Crystal	Case	Functional	Remark	Result
Cu substituting for Si at the tetragonal MoSi2(110)/Ti-terminated TiN(111) coincidence interface	1 solute per 0.71 nm², 4:9 surface unit cell match, twist angle 0.1°, TiN strain 0.9% and 0.6%	RPBE	not checked against measurements; an idealized interface, with no sites tried inside the TiN	solute binding energy at the most stable site relative to a substitutional site in bulk MoSi2, negative if bound -0.32 eV
Co-for-Mo substitution at the (114)[1-10] symmetric tilt grain boundary in MoSi2 with the C11b structure	solute on the Mo site 2.6 Å away from the interface plane, boundary area of 0.81 nm² per solute atom	r2SCAN	not checked against measurements	segregation energy relative to a substitutional site in bulk MoSi2 (negative = favorable segregation) -0.46 eV
Si replacing Mo at the coincidence interface between tetragonal MoSi2 (110) and body-centred cubic Ta (110)	area per antisite 1.06 nm², commensurate at 3:7 surface cells, twist angle of 24.7°, in-plane strains of 1.4% and -3.1% in Ta	r2SCAN	not checked against measurements; an idealized interface, with no sites tried inside the Ta	solute binding energy at the most stable site relative to a substitutional site in bulk MoSi2, negative if bound -3.04 eV
Al substituting for Mo at the tetragonal MoSi2(110)/Ta-terminated WC-type TaN(0001) coincidence interface	substitutional at the most loosely packed Mo site, 0.71 nm² per solute, 4:9 supercell matching, rotation 0.1°, in-plane strain in TaN of 2.8% and 2.5%	r2SCAN	not checked against measurements; an idealized interface, with no sites tried inside the TaN	segregation energy relative to a substitutional site in bulk MoSi2 (negative = favorable segregation) -2.04 eV
S substituting for Si at the coincidence interface of tetragonal MoSi2(110) with O-terminated α-quartz SiO2(0001)	substituting for Si 0.9 Å from the interface plane, one solute atom per 1.59 nm², matched at 9:7 surface cells, rotated by 19°, SiO2 strained by 4.4% and 4%	r2SCAN	not checked against measurements; an idealized interface, with no sites tried inside the SiO2; the partner has distorted; the solute relaxes over 1 Å off that site	segregation energy relative to a substitutional site in bulk MoSi2 (negative = favorable segregation) -1.53 eV
C-for-Si substitution at the coincidence interface of Ti(0001) on tetragonal MoSi2(110)	solute on the most compressed Si site, 1 solute per 0.71 nm², 4:9 surface-cell match, 0.1° rotation, Ti strained 2.8% and 2.5%	r2SCAN	not checked against measurements; an idealized interface, with no sites tried inside the Ti; a lower structure may exist; a lower, rearranged form isn't counted	segregation energy relative to a substitutional site in bulk MoSi2 (negative = favorable segregation) -2.17 eV
substitutional P on a Si site at the tetragonal MoSi2(110)/bilayer-graphene coincidence interface	0.71 nm² per solute atom, 4:13 coincidence of surface unit cells, 13.9° in-plane rotation, strain in graphene of 2.1% and 1.8%	rev-vdW-DF2	not checked against measurements; an idealized interface, with no sites tried inside the graphene	solute binding energy at the most stable site relative to a substitutional site in bulk MoSi2, negative if bound -0.39 eV
Si substituting for Mo at the coincidence interface of tetragonal MoSi2(110) with Si-terminated 3C-SiC(111)	interface area per antisite atom 0.71 nm², commensurate at 4:9 surface cells, 0.1° twist, SiC strains -2% / -2.3%	r2SCAN	not checked against measurements; an idealized interface, with no sites tried inside the SiC	solute binding energy at the most stable site relative to a substitutional site in bulk MoSi2, negative if bound -3.36 eV
B-for-Si substitution at the coincidence interface of Ru(0001) on tetragonal MoSi2(110)	solute on the most compressed Si site, 1 solute per 1.24 nm², 7:19 surface-cell match, 4.2° rotation, Ru strained 1.6% and 1.3%	r2SCAN	not checked against measurements; an idealized interface, with no sites tried inside the Ru	segregation energy relative to a substitutional site in bulk MoSi2 (negative = favorable segregation) 0.07 eV
Cl substituting for Si at the coincidence interface of tetragonal MoSi2(110) with N-terminated wurtzite AlN(000-1)	substituting on the most open Si site, one solute atom per 0.71 nm², matched at 4:9 surface cells, rotated by 0.1°, AlN strained by -2.8% and -3.1%	r2SCAN	not checked against measurements; an idealized interface, with no sites tried inside the AlN	segregation energy relative to a substitutional site in bulk MoSi2 (negative = favorable segregation) -2.51 eV